Simulation summary

r²SCAN gives Fe<sub>2</sub>CuBe<sub>2</sub>Al [P4/mmm] (spin-paired calculation) an atomic volume of 10.0 Å^3/atom.
revTPSS gives WFe<sub>2</sub>CoP<sub>2</sub> [Pmn2<sub>1</sub>] an atomic volume of 11.2 Å^3/atom.